We ran PBE0-D3(BJ) on the gas-phase reaction Al(acac)(CH3)2 → Al(acac)(CH3) + CH3 (acac: acetylacetonate) (remark: not checked against measurements) and found that its 298 K enthalpy of reaction is 320.4 kJ/mol and its entropy of reaction at 298 K and 1 bar is 156 J/(mol K).